{"formula": "VSiGe", "sg": "P3212, no. 153", "xc": "r²SCAN", "ΔEf [eV atom⁻¹]": -0.26}
{"formula": "Li2ZnIn2Se4S", "sg": "Cm", "xc": "PBEsol", "mean bond length between the Li site and its 4 nearest neighbours [Å]": 2.487}
{"formula": "Al2SnO5", "sg": "Cmcm", "case": "on the lattice of Al2TiO5", "xc": "B3LYP", "calculated energy band gap [eV]": 5.81}
{"formula": "TaGe2", "sg": "I4/mcm, no. 140", "xc": "HSE06", "remark": "doubtful: it includes the strain energy of another functional's geometry", "ΔEf [eV atom⁻¹]": -0.01}